Calculated properties

With r2SCAN, we obtain for Y2GeSi2 in Immm an Y 4d partial density of states at the Fermi level per eV per Y atom of 0.31, a Ge 4s partial density of states at the Fermi level per eV per Ge atom of 0.081, a Ge 4p partial density of states at the Fermi level per eV per Ge atom of 0.13 and a Si 3p partial density of states at the Fermi level per eV per Si atom of 0.15. Calculations on In2Zr3Hf3 in Pmmm with r2SCAN yield a stiffness matrix element C11 of 157 GPa, a stiffness matrix element C12 of 80.9 GPa, a stiffness matrix element C13 of 78.3 GPa, a stiffness matrix element C22 of 157 GPa, a stiffness matrix element C23 of 76.5 GPa and a stiffness matrix element C33 of 156 GPa. Calculations on 2H-TaS2 in P63/mmc with r2SCAN+rVV10 yield a VB1–VB2 splitting in the spin channel of the VBM of 0.00 eV. With r2SCAN+rVV10, we obtain for Pt3MnBa2Sb4 in P-4m2 a N(EF) with SOC of 0.37 per eV per atom.